DFT results

When BeHF in I212121 ((100)-plane biaxial strain: -3%, cell clamped out of plane) is calculated with DFT (r2SCAN), the mean NN distance is 1.469 Å, the d_min(F–first shell) is 1.542 Å and the maximum first-shell F–neighbour separation r_max is 1.542 Å.

When In6AsSb5 in Pmm2 (using the Ga6AsSb5 cell parameters) is calculated with DFT (r2SCAN), the mean NN distance is 2.595 Å and the average of the 4 shortest interatomic distances from the In site is 2.624 Å.